DFT results

HgScAu [P-62m] was studied in DFT (PBEsol), where its ΔEf equals -0.61 eV/atom.
CaPdSn2 [Cmcm] was studied in DFT (PBEsol), where its ΔEf equals -0.66 eV/atom.
Within r2SCAN+D4, Ga3Al3As2Sb4 [P3m1] (remark: doubtful: it includes the strain energy of another functional's geometry) is found to have a ΔEf of -0.25 eV/atom.
ZrV2Se4Te2 [P3m1] was studied in SevenNet-l3i5 (machine-learned potential) (remark: doubtful: it includes the strain energy of another functional's geometry), where its ΔEf equals -0.70 eV/atom.
Within MACE-MPA-0 (machine-learned potential), Pt3Ni3Ge4 [Cm] is found to have a ΔEf of -0.36 eV/atom.
Within PET-MAD-S 1.6 (machine-learned potential), Ca4RhAg3 [R-3m] is found to have a ΔEf of -0.31 eV/atom.
Within DFT (r2SCAN), Ti2Ag5 [I4/mmm] is found to have a ΔEf of -0.03 eV/atom.
Within PET-OMAD-S (machine-learned potential), CaAl2Te4 [I422] is found to have a ΔEf of -0.74 eV/atom.
Within MS0, SnGe3Si6 [Imm2] (remark: doubtful: it includes the strain energy of another functional's geometry) is found to have a ΔEf of 0.07 eV/atom.
Ta2Nb2VN5 [P-6m2] was studied in DFT (r2SCAN), where its ΔEf equals -1.34 eV/atom.
Sr2Mn4SnSi3 [Amm2] was studied in BEEF-vdW (remark: doubtful: it includes the strain energy of another functional's geometry), where its ΔEf equals -0.24 eV/atom.
Within DFT (LDA), Co3GeO4 [I-42m] (remark: doubtful: it includes the strain energy of another functional's geometry) is found to have a ΔEf of -0.84 eV/atom.
PtNb2Se6 [C2/m] was studied in DFT (LDA) (remark: doubtful: it includes the strain energy of another functional's geometry), where its ΔEf equals -0.65 eV/atom.
A two-dimensional (2D) nanosheet of In2Sb2STe5 was studied in rev-vdW-DF2 (remark: doubtful: it includes the strain energy of another functional's geometry), where its ΔEf equals -0.15 eV/atom.
Within PET-OMat-S (machine-learned potential), Ba3Ag3AlCd2Ge6 [F222] is found to have a ΔEf of -0.37 eV/atom.
Within SG4, Y3Sb2Se [Immm] is found to have a ΔEf of -1.42 eV/atom.
Within LAK, lead zirconate (PbZrO3) [R-3c] (remark: doubtful: it includes the strain energy of another functional's geometry) is found to have a ΔEf of -2.81 eV/atom.
Within MS0, CSi5 [C222] is found to have a ΔEf of 0.22 eV/atom.
CaPdO3 [P6_3mc] was studied in hybrid DFT (HSE06), where its ΔEf equals -1.33 eV/atom.
RuCoNiAl3 [P-3m1] (P-3m1 order with 0% unlike pairs) was studied in DFT (LDA) (remark: doubtful: it includes the strain energy of another functional's geometry), where its ΔEf equals -0.67 eV/atom.
Within MACE-MPA-0 (machine-learned potential), CrIr4 [I4/m] is found to have a ΔEf of -0.12 eV/atom.
Within DFT (r2SCAN), Ga4NAs2Sb [R3m] is found to have a ΔEf of -0.14 eV/atom.
MgMnAu2 [Fm-3m] was studied in DFT (PBEsol), where its ΔEf equals -0.28 eV/atom.
Within DFT (r2SCAN), Sr2Pd4ZnSi3 [P-4m2] is found to have a ΔEf of -0.73 eV/atom.